Calculated properties

- D019 MoIr3: DFT (r2SCAN) DOS within ~0.4 eV of EF 0.605 states/eV per atom
- Ca2ScPd4Ge3 [No. 115], Sb_Ge center (8-fold site), 16.7% Sb-doped: r²SCAN+rVV10 DOS within ~0.4 eV of EF 0.511 states/eV per atom
- ordered Hf0.6Zr0.4Se1.2Te0.8 [No. 156], neutral Vac_Zr center (site 2 of 2), 45-atom host supercell: rVV10 DOS within ~0.4 eV of EF 0.224 states/eV per atom
- ZrGaSe [No. 129], I_Se center, 1/8 substitution: DFT (PBEsol) DOS within ~0.4 eV of EF 0.432 states/eV per atom
- Sc2GeTe [No. 194]: DFT (r2SCAN) DOS within ~0.4 eV of EF 0.189 states/eV per atom
- Co3NiP4 [Pm], neutral P vacancy (next to 4 Co and 2 Ni), 32-atom cell: HISS DOS within ~0.4 eV of EF 0.266 states/eV per atom
- NiAg7 [No. 225], Cd_Ag center (next to 12 Ag), 1/28 substitution: DFT (r2SCAN) DOS within ~0.4 eV of EF 0.343 states/eV per atom
- Nb4AlC2P [No. 187], Ge_Al center, 1/4 substitution: hybrid DFT (HSE06) DOS within ~0.4 eV of EF 0.311 states/eV per atom
- D022 TiAl3, Li_Al center (site 1 of 2), 1/27 substitution: hybrid DFT (HSE06) DOS within ~0.4 eV of EF 0.394 states/eV per atom
- MgSc2Si2 [No. 127], Y_Sc center, 1/12 substitution: mBEEF DOS within ~0.4 eV of EF 0.335 states/eV per atom
- SrCu3O4 [No. 223], neutral Vac_Cu center, 32-atom host supercell: TM DOS within ~0.4 eV of EF 0.380 states/eV per atom
- PdSn5 [No. 69], Au_Pd center, 1/4 substitution: hybrid DFT (HSE06) DOS within ~0.4 eV of EF 0.393 states/eV per atom
- Cr2GaN MAX phase, Al_Cr center, 1/16 substitution: DFT (r2SCAN) (remark: doubtful) DOS within ~0.4 eV of EF 0.433 states/eV per atom, max. atomic spin moment ms 2.364 μ_B
- Nb14WZn [No. 123]: HISS DOS within ~0.4 eV of EF 0.835 states/eV per atom
- SnSi3CGe3 [No. 25]: HISS DOS within ~0.4 eV of EF 0.084 states/eV per atom
- HfRh2Zn [No. 225]: optPBE-vdW DOS within ~0.4 eV of EF 0.286 states/eV per atom
- ordered WSnS3.5Se0.5 [No. 8], neutral Sn_W center, 36-atom host supercell: hybrid DFT (HSE06) DOS within ~0.4 eV of EF 0.194 states/eV per atom
- TiW7 [No. 123], neutral Vac_Ti center, 32-atom host supercell: hybrid DFT (HSE06) DOS within ~0.4 eV of EF 0.439 states/eV per atom
- BaCuMnSe3 [No. 63]: DFT (r2SCAN) DOS within ~0.4 eV of EF 0.480 states/eV per atom, DOS spin polarization near EF 70.29 %, max. atomic spin moment ms 4.251 μ_B
- Ag2Cu7 [No. 12]: SOGGA DOS within ~0.4 eV of EF 0.302 states/eV per atom
- ZrTa5Mo6 [No. 12], neutral Vac_Ta center (site 3 of 3), 24-atom host supercell: hybrid DFT (HSE06) DOS within ~0.4 eV of EF 0.812 states/eV per atom
- WC-type MoN [No. 187], Br_N center, 3.7% Br-doped: optB88-vdW DOS within ~0.4 eV of EF 0.601 states/eV per atom
- L12 TiCo3: TM DOS within ~0.4 eV of EF 0.970 states/eV per atom, DOS spin polarization near EF -68.68 %, max. atomic spin moment ms 1.113 μ_B
- Fe7Al2 [No. 164], neutral Vac_Fe center (next to 4 Al and 10 Fe), 36-atom host supercell: hybrid DFT (HSE06) DOS within ~0.4 eV of EF 0.342 states/eV per atom, DOS spin polarization near EF -25.54 %, total magnetization of the cell 70.88 μ_B, max. atomic spin moment ms 3.043 μ_B
- La3Ti4O12 [No. 38], neutral Vac_La center (site 3 of 3), 38-atom host supercell: DFT (r2SCAN) DOS within ~0.4 eV of EF 0.434 states/eV per atom
- Y2IrAuC [No. 123]: DFT (r2SCAN) DOS within ~0.4 eV of EF 0.335 states/eV per atom
- Pd16Se7 [No. 217]: r²SCAN+rVV10 DOS within ~0.4 eV of EF 0.567 states/eV per atom
- fluorite-type PtSn2 [No. 225], Au_Pt center, 1/8 substitution: r²SCAN+rVV10 DOS within ~0.4 eV of EF 0.345 states/eV per atom
- Cu3SbSe4 [No. 215], I_Se center, 1/16 substitution: vdW-DF-cx DOS within ~0.4 eV of EF 0.449 states/eV per atom
- Pt7Cu [No. 225]: AM05 DOS within ~0.4 eV of EF 1.189 states/eV per atom
- Hf5Te4 [I4/m], Sr substituting for Hf (13-fold site), 1 in 15: N12 DOS within ~0.4 eV of EF 0.653 states/eV per atom
- Sc4PdGa3 [No. 25], Hf_Sc center (next to 7 Ga), 1/16 substitution: vdW-DF2 DOS within ~0.4 eV of EF 0.838 states/eV per atom